Within collision-limit rate theory on PW6B95-D3(BJ)//ωB97X-D3(BJ), the homogeneous gas reaction in which TaHBr4 and BH3 swap ligands to yield TaH2Br3 and BH2Br (remark: not checked against measurements; no saddle was found, and the real rate may be far lower) is found to have a log10 of an upper bound on the rate constant in cm³ molecule⁻¹ s⁻¹ (100 °C, high-pressure limit) of -16.2, a log10 of an upper bound on the rate constant in cm³ molecule⁻¹ s⁻¹ (200 °C, high-pressure limit) of -14.5, a log10 of an upper bound on the rate constant in cm³ molecule⁻¹ s⁻¹ (300 °C, high-pressure limit) of -13.4 and a log10 of an upper bound on the rate constant in cm³ molecule⁻¹ s⁻¹ (400 °C, high-pressure limit) of -12.6.

the homogeneous gas reaction in which Zr(CH3)Cl3 and Al(CH3)3 swap ligands to yield Zr(CH3)2Cl2 and Al(CH3)2Cl was studied in collision-limit rate theory on r²SCAN-D4//ωB97X-D3(BJ) (remark: not checked against measurements; no saddle was found, and the real rate may be far lower), where its log10 of an upper bound on the rate constant in cm³ molecule⁻¹ s⁻¹ (100 °C, high-pressure limit) equals -12.3, its log10 of an upper bound on the rate constant in cm³ molecule⁻¹ s⁻¹ (200 °C, high-pressure limit) equals -11.5, its log10 of an upper bound on the rate constant in cm³ molecule⁻¹ s⁻¹ (300 °C, high-pressure limit) equals -10.9 and its log10 of an upper bound on the rate constant in cm³ molecule⁻¹ s⁻¹ (400 °C, high-pressure limit) equals -10.5.

the gas-phase protolysis RuHCl(CO)3 + H2 → RuH2(CO)3 + HCl was studied in collision-limit rate theory on CCSD(T)//ωB97X-D3(BJ) (remark: the same calculation in ωB97M-V missed its lab check on rates; no saddle was found, and the real rate may be far lower), where its log10 of an upper bound on the rate constant in cm³ molecule⁻¹ s⁻¹ (100 °C, high-pressure limit) equals -19.7, its log10 of an upper bound on the rate constant in cm³ molecule⁻¹ s⁻¹ (200 °C, high-pressure limit) equals -17.2, its log10 of an upper bound on the rate constant in cm³ molecule⁻¹ s⁻¹ (300 °C, high-pressure limit) equals -15.5 and its log10 of an upper bound on the rate constant in cm³ molecule⁻¹ s⁻¹ (400 °C, high-pressure limit) equals -14.4.

the gas-phase protolysis MoH2Cl2 + H2 → MoH3Cl + HCl was studied in collision-limit rate theory on r²SCAN-D4//ωB97X-D3(BJ) (remark: the same calculation in ωB97M-V missed its lab check on rates; no saddle was found, and the real rate may be far lower), where its log10 of an upper bound on the rate constant in cm³ molecule⁻¹ s⁻¹ (100 °C, high-pressure limit) equals -29.2, its log10 of an upper bound on the rate constant in cm³ molecule⁻¹ s⁻¹ (200 °C, high-pressure limit) equals -24.8, its log10 of an upper bound on the rate constant in cm³ molecule⁻¹ s⁻¹ (300 °C, high-pressure limit) equals -21.9 and its log10 of an upper bound on the rate constant in cm³ molecule⁻¹ s⁻¹ (400 °C, high-pressure limit) equals -19.9.